DFT-HSE06 predicts that Al2Ga4O9 [P-3c1, #165] has a computed minimum direct band gap of 5.73 eV, a computed Eg (with SOC) of 5.58 eV, a density of 5.72 g/cc and a ΔE vs. competing phases of 27 meV atom⁻¹.

DFT-r2SCAN predicts that L21 HfFe2Si has a density of 10.54 g/cc, a ΔE vs. competing phases of 189 meV atom⁻¹ and a cohesive energy of 5.41 eV per atom.

r²SCAN+U predicts that CaV2O6 [C2/c] has a net spin moment of 0.0 Bohr magnetons per atom.

HSE06 with spin-orbit coupling where it matters, at 300 K gives MgAs2Br2 [R-3m, #166] a HSE06 electron DOS mass of 2.27 m₀.

DFT-r2SCAN predicts that a (001)-oriented surface of AlLa2O4 [I4/mmm, #139] has an E_vac − EF of 2.9 eV.

DFT-r2SCAN predicts that Au6Ag9KRb2 [Cmmm, #65] has a volume of 22 Å³/atom.

linear response in r²SCAN predicts that Ni3H2Se [I4/mmm, #139] has an e-ph coupling parameter λ from the r²SCAN meta-GGA of 0.41.

r²SCAN's bands fitted to HSE06's (with spin-orbit coupling) gives Te7S2 [C2, #5] a band-gap energy of the bands employed, from HSE06 with spin-orbit coupling (SOC) of 0.95 eV.

a learned potential, on a structure that the potential relaxed and DFT didn't predicts that NaCa2Zn4N4F [R3m] has a mean atomic volume of the structure optimised with a machine-learned potential and not with DFT of 12.74 Å³/atom, a formation energy from a machine-learning potential on its own relaxed structure without DFT relaxation of -0.850 eV per atom and an energy relative to competing phases from a machine-learning potential, on a geometry optimized with the potential but not with DFT of 69 meV atom⁻¹.

DFT-r2SCAN predicts that SrOs3RhB4 [I-4] has a volume of 12 Å³/atom.

r²SCAN+D4 predicts that Ag(C3H4N2)2(BF4) [P-1, #2] has an enthalpy of formation of -0.7 eV per atom.

DFT-r2SCAN gives Ta2CaNaO6 [Pmn21, #31] a K0 of 167 GPa.